DFT results

Task: estimate the r2SCAN result for CaPtIn4 (Cmcm).
Answer: shortest Pt–In distance 2.71 Å, distance between nearest indium atoms 3.06 Å and shortest Ca–In distance 3.23 Å

Q: What does r²SCAN+rVV10 give for C8H14N4O6P2 (P-1)?
A: The shortest H–O distance is 1.02 Å, the shortest H–N distance is 1.04 Å, the shortest C–H distance is 1.08 Å, the distance between nearest nitrogen atoms is 1.31 Å, the shortest C–N distance is 1.37 Å and the shortest P–O distance is 1.50 Å.

Q: What does r²SCAN+rVV10 give for BaSrCa2Cl8 (P2/m)?
A: The shortest Ca–Cl distance is 2.71 Å, the shortest Sr–Cl distance is 2.86 Å and the shortest Ba–Cl distance is 3.02 Å.

Task: estimate the r2SCAN result for BaRh2GaAs (I4mm).
Answer: shortest Rh–As distance 2.42 Å, shortest Rh–Ga distance 2.45 Å and shortest Ba–As distance 3.43 Å

Q: What does r2SCAN give for BaGeSi3O9 (P-6c2)?
A: The shortest Si–O distance is 1.61 Å, the shortest Ge–O distance is 1.87 Å and the shortest Ba–O distance is 2.76 Å.

Q: What does r²SCAN+U give for KFe(HSO4)(SO4)·2H2O (P1)?
A: The shortest H–O distance is 0.97 Å, the shortest S–O distance is 1.45 Å, the shortest Fe–O distance is 2.09 Å and the shortest K–O distance is 2.69 Å.

Q: What does r²SCAN+U give for U2Cm3O10 (Cm)?
A: The shortest U–O distance is 2.15 Å and the nearest-neighbour distance d(Cm–O) is 2.37 Å.

Q: What does r2SCAN give for AgIrF5 (C2/c)?
A: The shortest Ir–F distance is 1.92 Å and the shortest Ag–F distance is 2.32 Å.